First-principles data

We ran r²SCAN+rVV10 on the etch step (*Si)2SiF2 + H2O(g) → (*Si)SiF2(OH) + *SiH (H2O breaking the Si-Si back bond; once the site has reacted with 1 F2) on Si(111), with one F on each top Si atom (1.15 nm² cell) (remark: an adsorbed atom starts beneath the surface; its k-points omit Γ, so the gap may be too wide; other bonds change too) and found that its calculated gap of the thin slab with its surface states (with the products adsorbed) is 1.48 eV.

We ran HSE06-D3(BJ)//r²SCAN+rVV10 on the etch step (*O)2SiF2 + COF2(g) → (*O)SiF3 + *OCOF (COF2 breaking the Si-O back bond; once the site has reacted with 1 HF) on α-cristobalite SiO2(101) with 4.9 F per nm² (1.63 nm² cell) and found that its calculated gap of the thin slab with its surface states (before the step) is 8.18 eV, its highest occupied level of the slab (before the step, relative to vacuum) is -10.2 eV, its lowest unoccupied level of the slab (before the step, relative to vacuum) is -2.02 eV, its calculated gap of the thin slab with its surface states (at the transition state) is 8.15 eV and its calculated gap of the thin slab with its surface states (with the products adsorbed) is 7.96 eV.

We ran r²SCAN+rVV10 on the etch step (*N)SiF3 + HF(g) + HF(g) → *NH + HF(g) + SiF4(g) (HF breaking the last Si-N back bond, with a second HF as the proton's relay; once the site has reacted with 2 HF) on β-Si$_3$N$_4$(0001) (OH: 6.0 nm⁻², NH: 6.0 nm⁻²) (cell area 1.50 nm²) (remark: one edge is a state of the slab's back; the surface is metastable, as it has a lower form) and found that its calculated gap of the thin slab with its surface states (before the step) is 4.60 eV.